First-principles data

* gaseous MoCl(NMe2)⁻, sextet, anion of: chloro(dimethylamido)molybdenum: ωB97X-D3(BJ) (remark: a ground state's spin is unsure) Hirshfeld charge q(Mo) 0.06 e, Hirshfeld charge q(Cl) -0.54 e, Hirshfeld group charge q(NMe₂) -0.53 e, Hirshfeld atomic spin population of molybdenum 4.60, Hirshfeld atomic spin population of chlorine 0.15, Hirshfeld ρ_spin(NMe₂) 0.25